Computed values

Crystal	Symmetry	Case	Functional	Lattice strain Δd/d<sub>0</sub> of the (0001) planes [%]
wurtzite GaN	P63mc	+3% biaxial strain in the (0001) plane	DFT (PBEsol)	-1.411
alpha-Si<sub>3</sub>N<sub>4</sub>	-	+1.5% biaxial strain in the (0001) plane	DFT (PBE)	-0.771
B2NP	R3m	-0.8% biaxial strain in the (0001) plane	DFT-LDA	0.226
ordered GaAs<sub>0.4</sub>Sb<sub>0.6</sub>	R3m, no. 160	-1% biaxial strain in the (0001) plane	DFT (PBEsol)	0.489
MgHgZn2S4	P3m1	-2.4% biaxial strain in the (0001) plane	DFT (PBE)	1.714
Fe6SnAs	P-6m2	-1% biaxial strain in the (0001) plane	DFT (PBE)	0.787
1T-SnSe2	P-3m1	+1.2% biaxial strain in the (0001) plane	PBE+D3(BJ)	-1.448
In4SeS3	P-3m1	+1% biaxial strain in the (0001) plane	r2SCAN+D3(BJ)	-0.761
WSi<sub>3</sub>C<sub>4</sub>	P3m1, no. 156	+1.5% biaxial strain in the (0001) plane	DFT (r2SCAN)	-0.547
4H-SiC	-	-0.75% biaxial strain in the (0001) plane	DFT (PBE)	0.143
Ag<sub>5</sub>CuSn<sub>6</sub>	P-3m1, no. 164	-1.5% biaxial strain in the (0001) plane	DFT-LDA	1.203
ordered PtS<sub>0.25</sub>SeTe<sub>0.75</sub>	P3m1, no. 156	-1.5% biaxial strain in the (0001) plane	PBE+D3(BJ)	1.975
CoNi<sub>3</sub>Si<sub>4</sub>	R3, no. 146	+2% biaxial strain in the (0001) plane	DFT (PBE)	-1.788
ordered AlSe<sub>0.5</sub>S<sub>0.5</sub>	R3m, no. 160	+1.2% biaxial strain in the (0001) plane	PBE+D3(BJ)	-0.647
ZrSn<sub>3</sub>Se<sub>8</sub>	P-3m1, no. 164	-0.75% biaxial strain in the (0001) plane	rVV10	0.774
alpha-quartz GeO<sub>2</sub>	P3<sub>1</sub>21, no. 152	+1.2% biaxial strain in the (0001) plane	DFT-LDA	-0.527